Simulation summary

Task: estimate the PET-OMat-S+D3(BJ) (machine-learned potential) result for ordered Hf0.5Zr0.5Se2 (space group #119) (+1.5% axial strain in the [001] direction).
Answer: mean atomic volume 26 Å^3/atom

Task: estimate the PBEsol result for tungsten mononitride (WN) (space group #194).
Answer: DOS within ~0.2 eV of EF 0.631 states/eV per atom, mean Fermi velocity ⟨vF⟩ 4.688 10⁵ m/s, Hill shear modulus 116.7 GPa, Young's modulus (Voigt–Reuss–Hill average) 318.6 GPa, energy relative to wurtzite 186.1 meV atom⁻¹ and νH 0.365
When WN (phase not stated) is measured, the Young's modulus is 390 GPa (single crystal).

Task: estimate the PBE result for CaSrTi2O6 (space group #25) (remark: doubtful: it includes the strain energy of another functional's geometry).
Answer: formation energy -3.1 eV atom⁻¹

Q: What does revPBE+D3(BJ) give for InGaAl4N6 (space group #156) (P = 10 GPa)?
A: The average electron effective mass is 0.41 m0.

Q: What does SevenNet-0 (machine-learned potential) give for BeZnS2 (space group #122)?
A: The mean atomic volume is 17 Å^3/atom.

Task: estimate the PBEsol result for spinel tin nitride (space group #227).
Answer: mean atomic volume 13 Å^3/atom

Q: What does PBEsol give for Be12Ta (space group #139) (+1.5% biaxial strain parallel to (100))?
A: The DOS within ~0.4 eV of EF is 0.190 states/eV per atom and the average in-plane stress (tensile positive) is 5.314 GPa.

Task: estimate the PBE+D3 result for Li2SnN2 (space group P-3m1) (+0.5% uniaxial strain along [0001]).
Answer: mean atomic volume 10 Å^3/atom

Task: estimate the PBE result for Sc5InN6 (space group #65) (-0.75% biaxial strain parallel to (100)).
Answer: mean atomic volume 12 Å^3/atom

Q: What does PBE+D3(BJ) give for In8Se7S (space group P3m1) (+1.5% shear strain between [11-20] and [0001])?
A: The calculated smallest direct gap is 0.314 eV.

Task: estimate the RPBE result for hcp cobalt (space group #194) (P-3m1 starting geometry) (remark: doubtful).
Answer: mean Fermi velocity ⟨vF⟩ 3.406 10⁵ m/s

Task: estimate the HSE06@PBE result for a sheet of Y2Te3.
Answer: E_vac − E_VBM 6.2 eV

Q: What does PBE+D3(BJ) give for NaMgAs (space group #129)?
A: The lowest Γ-point phonon frequency excluding acoustic modes (imaginary reported as negative) is 119.5 cm⁻¹.

Q: What does r2SCAN give for ordered Sc0.5In0.5N (space group #38)?
A: The directional harmonic mean hole mass ⟨1/mh*⟩⁻¹ is 0.684 m0.

Task: estimate the PBE+U result for Co2Ru2O7 (space group #227).
Answer: formation energy -1.3 eV atom⁻¹

Q: What does PBEsol give for ZrNb2CN2 (space group #156)?
A: The formation energy is -1.2 eV atom⁻¹.